Calculated properties

PBEsol ΔSCF on r2SCAN+rVV10 geometries gives a surface Co atom (bonded to H and 9 Co; level with the adsorbate-free surface's top heavy atom; one of 4 alike) beside reacted CoCp2 (split into C10H8Co (on Co) and 2 × H (on Co)) on bare Co(0001) surface (areal coverage of 1.19 per square nanometer) (remark: its lab check passed, but had no case like this; other products may be lower; about the mean of a spin-split line) a Co 2p3/2 chemical shift referenced to the substrate's own Co 2p3/2 line of -0.15 eV.